Ge₄S₃Se (P1̄, triclinic), Zr on the Ge site (Zr_Ge), chemically ordered alloy, 2i lattice site, coordination shell of 2 S and 1 Se with mean radius 2.48 Å / DD-RSH-CAM / distance from the Zr atom to its nearest neighbour, S (charge +2): 2.56 Å / displacement of the Zr atom from the lattice site (charge +2): 0.45 Å / distance from the Zr atom to its nearest neighbour, S (charge +1): 2.59 Å / displacement of the Zr atom from the lattice site (charge +1): 0.39 Å / distance from the Zr atom to its nearest neighbour, S (charge 0): 2.57 Å / displacement of the Zr atom from the lattice site (charge 0): 0.45 Å